DFT results

| Formula | Method | Remark | Result | experiment |
|---|---|---|---|---|
| GaSb–amorphous BLaO3 interface | r2SCAN with hybrid band edges | a learned potential made the glass; this method failed its lab check | CBO (barrier for electrons) 3.051 eV; VBO (barrier for holes) 3.205 eV | - |
| cubic NbIr3(100)/tetragonal NbBO4(110) contact | r2SCAN+rVV10 with HSE06 band edges | this method failed a lab check: a barrier's change between two metals on one substrate | electron barrier height 0.54 eV; hole barrier height 3.76 eV | - |
| cubic Ni(110)/cubic AlSb(110) contact | r2SCAN+rVV10 with HSE06 band edges | this method failed a lab check: a barrier's change between two metals on one substrate | electron barrier height 1.00 eV; hole barrier height 0.55 eV | - |
| amorphous Ga0.6Hf0.4O1.7 on GaN | r2SCAN with hybrid band edges | a learned potential made the glass; this method failed a lab check: barrier for electrons | CBO (barrier for electrons) 1.051 eV | - |
| NiAl(110) in contact with SrO-terminated SrTiO3(001) | r2SCAN+rVV10 with HSE06 band edges | - | electron barrier height 0.26 eV | - |
| cubic ThSe(100)/tetragonal HfSiO4(110) contact | r2SCAN+rVV10 with HSE06 band edges | this method failed a lab check: a barrier's change between two metals on one substrate | electron barrier height 1.51 eV; hole barrier height 5.78 eV | - |
| Pt3Pb/GaP(100) Schottky junction | r2SCAN with HSE06 band edges | this method failed its lab check | electron barrier height 1.49 eV; hole barrier height 0.74 eV | - |
| Ir(111) in contact with LiYF4(112) | r2SCAN+rVV10 with HSE06 band edges | - | electron barrier height 4.87 eV | - |
| Ir(001) on Li2CO3(001) (zabuyelite structure) | r2SCAN+rVV10 with HSE06 band edges | - | electron barrier height 4.80 eV | - |
| amorphous Ti0.8Y0.2O1.63N0.18 on 4H-SiC | r2SCAN with hybrid band edges | a learned potential made the glass; this method failed a lab check: barrier for electrons | CBO (barrier for electrons) -0.519 eV | - |
| tetragonal Hf3Ge(110)/hexagonal WS2(0001) contact | r2SCAN+rVV10 with HSE06 band edges | this method failed a lab check: a barrier's change between two metals on one substrate | electron barrier height 0.60 eV; hole barrier height 0.90 eV | - |
| h-BN monolayer/TiS2 | r2SCAN+rVV10 with HSE06 band edges | - | electron barrier height 4.766 eV; hole barrier height 0.855 eV | - |
| ZrSe2 monolayer/Sb(0001) | r2SCAN+rVV10 with HSE06 band edges | this method failed a lab check: a barrier's change between two contacts, against spectra | electron barrier height 0.212 eV; hole barrier height 0.83 eV | - |
| VB/CdS(0001) Schottky junction | r2SCAN with HSE06 band edges | this method failed its lab check | electron barrier height -0.31 eV; hole barrier height 2.47 eV | - |
| Sb(0001) in contact with LaAlO3(11−20) | r2SCAN+rVV10 with HSE06 band edges | - | electron barrier height 2.00 eV | - |
| Al(111) in contact with YF3(111) | r2SCAN+rVV10 with HSE06 band edges | - | electron barrier height 3.10 eV | - |
| cubic HoHg(110)/monoclinic LaNbO4(010) contact | r2SCAN+rVV10 with HSE06 band edges | this method failed a lab check: a barrier's change between two metals on one substrate; 4f levels left out | electron barrier height 0.62 eV; hole barrier height 4.64 eV | - |
| Im-3m Cr(100) on Pnnm FeP2(101) | r2SCAN+rVV10 with HSE06 band edges | this method failed a lab check: a barrier's change between two metals on one substrate | electron barrier height 0.71 eV; hole barrier height 0.90 eV | - |
| Ti2Cu3/AlSb(001) Schottky junction | r2SCAN with HSE06 band edges | this method failed its lab check | electron barrier height 0.92 eV; hole barrier height 0.65 eV | - |
| TiN(001) in contact with polar orthorhombic hafnia-type ZrO2(110) | r2SCAN+rVV10 with HSE06 band edges | - | electron barrier height 1.58 eV | TiN on ZrO2: Schottky barrier for electrons = 2 eV (film, in ZrO2/SrO/ZrO2 capacitor stack, approximate, internal photoemission) |
| monolayer SnS on TiC(100) | r2SCAN+rVV10 with HSE06 band edges | this method failed a lab check: a barrier's change between two contacts, against spectra | electron barrier height 1.405 eV; hole barrier height 0.733 eV | - |
| GaS monolayer/Sb(01-12) | r2SCAN+rVV10 with HSE06 band edges | this method failed a lab check: a barrier's change between two contacts, against spectra | electron barrier height 0.758 eV; hole barrier height 2.517 eV | - |
| WS2 monolayer–amorphous TiO1.45N0.36 interface | r2SCAN with hybrid band edges | a learned potential made the glass; this method failed its lab check | CBO (barrier for electrons) -0.058 eV; VBO (barrier for holes) 1.405 eV | - |
| Pnma Co2Si(101) on P42/mnm MgF2(110) | r2SCAN+rVV10 with HSE06 band edges | this method failed a lab check: a barrier's change between two metals on one substrate | electron barrier height 2.84 eV; hole barrier height 6.79 eV | - |